Within rev-vdW-DF2, cleavage of adsorbed OH into coadsorbed H and O on an Ru(0001) surface with a preexisting O coverage of 7.9 nm⁻² (supercell area of 1.02 nm²) (remark: this method missed its lab check on clean surfaces' barriers) is found to have an ETS − EIS, with the adsorbed reactant as initial state of 1.28 eV, a reverse reaction barrier with respect to separately adsorbed products of 1.18 eV and an ETS(covered) − ETS(clean), both relative to the gas phase of 0.87 eV.
A C atom (in C2H5; bonded to 2 H and C, and to 2 Ru of the surface) of reacted ZnEt2 (split into C2H5Zn (on Ru) and C2H5 (on Ru)) on pristine RuAl (110) facet (1.00 nm⁻² coverage) was studied in RPBE ΔSCF on r2SCAN+rVV10 geometries (remark: not checked against measurements; other products may be lower), where its core-level C 1s binding-energy shift (relative to C bonded to 2 H, C and Zn in gaseous ZnEt2, after adding the adsorbate-free surface's work function) equals -0.15 eV.
Within rev-vdW-DF2 on r2SCAN+rVV10 geometries, one Ca atom on free-standing monolayer h-BN with a divacancy (remark: not checked against measurements; leaving the opening costs more) is found to have a ΔE‡ for passage through the sheet, relative to the landing site of 2.24 eV.
Within r2SCAN+rVV10, Zn/Si co-doped zinc-blende AlN (8.33% Zn and 8.33% Si, as fractions of cation sites) (σ = 0, single SQS configuration, Al40Zn4Si4N48) (remark: not checked against measurements) is found to have an energy difference from the wurtzite phase, E − E_wurtzite of 10.2 meV per formula unit.
Within r2SCAN+rVV10, one He atom in amorphous Si2N2O (at one cell's bottleneck, in a ring of 7 Si, 6 N and 1 O atoms, centred 1.91 Å from the nearest atom of the undisturbed glass, closest contact He to O 2.04 Å, at the transition state) (remark: a learned potential made the glass) is found to have a He Bader charge of -0.04 e, a Δr_max of the host atoms of 0.15 Å and a deformation energy of the glass of 0.11 eV.
Within PBEsol ΔSCF on r2SCAN geometries, Al on Hf's site next to interstitial H in monoclinic HfO2 in P21/c (charge 0, atom: O with 3 Hf at 2.05 to 2.11 Å, 2.9 Å from the defect) (remark: such values missed their lab check) is found to have an oxygen 1s core-electron binding energy minus its value at the same site in the defect-free lattice of -0.60 eV and an O 1s core-level binding energy shift relative to the average over O sites in the perfect crystal of -0.36 eV.
an adatom of Sc on free-standing monolayer h-BN was studied in HSE (remark: the electrons may not be bound; the conduction band edge is a weakly bound state; such values missed their lab check), where its charge-state transition level (0/-1) under the CBM equals 0.18 eV.
CH2CO adsorbed on Mo(321) was studied in detailed balance with unit sticking on RPBE//rev-vdW-DF2 (remark: the same calculation in rev-vdW-DF2 missed its lab check on binding energies), where its common logarithm of the desorption rate coefficient k_des in s⁻¹ at 200 °C equals -2.3, its common logarithm of the desorption rate coefficient k_des in s⁻¹ at 300 °C equals 1.2 and its common logarithm of the desorption rate coefficient k_des in s⁻¹ at 400 °C equals 3.7.
B19 MoRh ((111)-oriented single crystal, current in the (111) plane at 90° to [1-10], completely diffuse boundary scattering at the surfaces) was studied in PBEsol + a Boltzmann size-effect model (remark: not checked against measurements; its bulk resistivity comes from a calculation that missed its lab check; the lattice has imaginary phonons at 295 K in one or more functionals), where its resistivity at 295 K for a film thickness of 5 nm equals 17.8 μΩ cm, its resistivity at 295 K for a film thickness of 10 nm equals 14.4 μΩ cm and its resistivity at 295 K for a film thickness of 20 nm equals 12.6 μΩ cm.
Within r2SCAN on HSE06 geometries, the (Ga(Zn) + N(O)) complex in InGaZnO4 (indium gallium zinc oxide) in P2/m (Ga and Zn ordered in rows, charge +1, spin 1/2, on the O site with 2 Ga and 2 Zn at a mean 2.03 Å, about Cs symmetry, nucleus: Zn with 4 O at 1.93 to 2.02 Å, 2.55 Å from the atom with the most spin) is found to have a ⁶⁷Zn quadrupolar coupling constant CQ of 8.44 MHz and a site spin magnetisation (Voronoi-cell integration) of 0.018 electrons.
Within HSE06 on r2SCAN geometries, an O atom (bonded to 1 Ga and 2 Zn; 3.99 Å from the defect) at interstitial H (charge +1; as a hydroxyl; nearest metals In at 2.6 Å, In at 2.7 Å, In at 2.7 Å, Zn at 2.8 Å and Ga at 3.2 Å) in amorphous In-Ga-Zn-O (In:Ga:Zn = 2:1:1) (remark: such values missed their lab check; a learned potential made the glass) is found to have a C_Q(¹⁷O) of -4.91 MHz.
The (Al(Ti) + V(O)) complex in anatase titanium(IV) oxide (charge +2, spin 1/2, about C1 symmetry, nucleus: Al with 5 O at 1.77 to 1.86 Å, part of the defect, 5.69 Å from the atom with the most spin) was studied in PBEsol on HSE06 geometries (remark: the defect's images may have set the spin's place; the isotropic part lacks core polarization), where its isotropic component of the aluminum-27 hyperfine interaction equals -0.26 MHz and its axial hyperfine coupling constant b of ²⁷Al with A∥ = a + 2b equals 0.08 MHz.
Within scalar-relativistic CCSD(T), a pair of neutral B and Y atoms in vacuum (state: lowest found, energy reference: free atoms) (remark: not checked against measurements) is found to have an interatomic potential at 0.4 Å of 839.4 eV, an interatomic potential at 0.45 Å of 608.8 eV, an interatomic potential at 0.5 Å of 452.2 eV, an interatomic potential at 0.6 Å of 265.6 eV, an interatomic potential at 0.7 Å of 164.0 eV and an interatomic potential at 0.8 Å of 102.0 eV.
a pair of neutral Kr and Re atoms in vacuum (lowest electronic state found, unrestricted calculation) was studied in scalar-relativistic r2SCAN, where its S² expectation value at an internuclear distance of 2.4 Å equals 8.78, its S² expectation value at an internuclear distance of 2.6 Å equals 8.79, its S² expectation value at an internuclear distance of 2.8 Å equals 8.79, its S² expectation value at an internuclear distance of 3 Å equals 8.79, its S² expectation value at an internuclear distance of 3.25 Å equals 8.79 and its S² expectation value at an internuclear distance of 3.5 Å equals 8.79.
Within ωB97M-V/C-PCM//B3LYP-D4, the aqueous cleavage of the Si-Si bond of SiH2-SiH2 in the ring SiH2(SiH2)3 (a cluster model of amorphous silicon) by F⁻ (3 further explicit waters, etchant at 1 mol/L, associative path) (remark: this method missed its lab check) is found to have a Gibbs free energy of the reactant complex relative to the separated reactants at 25 °C of 27.8 kJ/mol, a Gibbs free energy of the first transition state (Si-F bond formation) relative to the separated reactants at 25 °C of 46.6 kJ/mol, a Gibbs free energy of the first intermediate (adduct) relative to the separated reactants at 25 °C of 32.7 kJ/mol, a Gibbs free energy of TS2 (Si–Si bond cleavage) relative to the separated reactants at 25 °C of 34.9 kJ/mol, a ΔG(separated reactants → Int2) at 25 °C, with the bond cleaved and a new substituent on the central atom of 19.6 kJ/mol and a G(Int3) − G(separated reactants) at 25 °C (Int3: bond cleaved, new group on the centre) of 20.6 kJ/mol.
Within r2SCAN on HSE06 geometries, the (Ge(Si) + V(Si)) complex in beta-trisilicon tetranitride (charge -1, spin 1/2, about C1 symmetry, nucleus: Si with 4 N at 1.69 to 1.75 Å, 1.69 Å from the atom with the most spin) (remark: the isotropic part lacks core polarization) is found to have an isotropic ²⁹Si hyperfine parameter A_iso of 27.9 MHz and a ²⁹Si dipolar hyperfine coupling T (A∥ = a_iso + 2T) of -1.19 MHz.
an adsorbed layer of CH on Si-terminated Mo5Si3(110) (supercell area of 1.01 nm²) was studied in rev-vdW-DF2 (remark: at best metastable in rev-vdW-DF2), where its φ (coverage 9.9 nm⁻²) equals 4.02 eV, its average Bader charge per adsorbate at a coverage of 9.9 nm⁻² equals -1.51 e, its φ (coverage 11.9 nm⁻²) equals 4.04 eV and its average Bader charge per adsorbate at a coverage of 11.9 nm⁻² equals -1.50 e.
Within GGA-PBEsol, As-doped wurtzite AlN (8.33% anion substitution) (no applied stress or strain, modeled with an Al48N44As4 cell) is found to have a static dielectric constant perpendicular to c at fixed strain of 9.28 and a low-frequency dielectric constant for E ∥ c, clamped cell of 11.72.
the gas-phase dissociation Rh(hfac)(C2H4)2 → Rh(hfac)(C2H4) + C2H4 (hfac: hexafluoroacetylacetonato) was studied in ωB97M-V//ωB97X-D3(BJ) (remark: not checked against measurements), where its 0 K bond dissociation energy equals 1.68 eV.
The etch step (*Si)3Si(NH2) + H2O(g) → (*Si)2Si(NH2)(OH) + *SiH (H2O breaking the Si-Si back bond) on Si(111) with a single hydrogen atom chemisorbed on each first-layer silicon atom (cell area 1.15 nm²) was studied in HSE06-D3(BJ)//r2SCAN+rVV10 (remark: r2SCAN+rVV10 missed its lab check on barriers), where its intrinsic activation barrier (referenced to the adsorbed reactants) equals 2.04 eV, its saddle-point energy relative to the separated-reactant asymptote equals 1.75 eV and its backward barrier equals 1.60 eV.
The vacancy-mediated Al self-diffusion jump in HfAl in Cmcm (migration path of 2.62 Å, initial-to-final site vector (0, 0.14, 0.5) in crystal coordinates) was studied in RPBE (remark: not checked against measurements), where its migration barrier equals 0.88 eV.
Within LAK, interstitial H in a stack of amorphous HfO2 between TaN(001) electrodes with 4.8 extra O per nm² (3.2 Å deep in the electrode from interface 1, areal density 8.0×10¹³ cm⁻²) (remark: one site in one model; includes a wider rearrangement of the stack; only its sign was checked against measurements) is found to have an electron Schottky barrier shift (positive if the effective work function rises) of 0.03 eV.
The reaction 1/2 F2(g) → F(surface) on initially bare diamond(100), with symmetric dimers (2×1), after adsorbing 15.8 F per nm² (1.01 nm² cell) was studied in RPBE//r2SCAN+rVV10 (remark: r2SCAN+rVV10 missed its lab check on metals; r2SCAN+rVV10's magnetism here may be an artefact), where its mean reaction energy between zero coverage and this coverage equals -3.24 eV and its average reaction energy from 11.9 per nm² to this coverage equals -2.97 eV.
Within HSE06-D3(BJ)//r2SCAN+rVV10, the etch step (*Si)SiCl3 + Cl(g) → *Si• + SiCl4(g) (Cl• breaking the last Si-Si back bond; once the site has reacted with 2 Cl2) on Si0.5Ge0.5(100)-(2×1) with one Cl per dimer atom (1.22 nm² supercell) (remark: not checked against measurements; includes the strain of a crowded layer; one random arrangement of the alloy; other bonds change too) is found to have a desorption energy of the gaseous reaction product of 0.41 eV.